crystal  space group  method  total energy with respect to the Cmc21 structure [meV atom⁻¹]
stannous oxide  Pmn2₁  rev-vdW-DF2  -39.52